An In atom (with a share of the trapped electrons; neighbours O at 2.11, 2.12 and 2.13 Å; nearest metal In at 2.68 Å; 2.64 Å from the defect) at an O vacancy holding one H (charge -1; as H on metal; the missing O was bonded to 1 In, 1 Ga and 1 Zn; nearest metals Ga at 1.8 Å, Zn at 1.9 Å, In at 2.6 Å, Ga at 2.8 Å and Ga at 3.4 Å) in a-InGaZnO$_4$ at a low density of 5.53 g/cm³ was studied in LAK on r²SCAN geometries (remark: such values missed their lab check, which had only other elements; a learned potential made the glass; metals trap two of the electrons, and in HSE06 such forms are almost never as stable as charge +1), where its ¹¹⁵In NQCC (C_Q) equals 323 MHz and its asymmetry η$_Q$ of the quadrupole coupling tensor equals 0.85.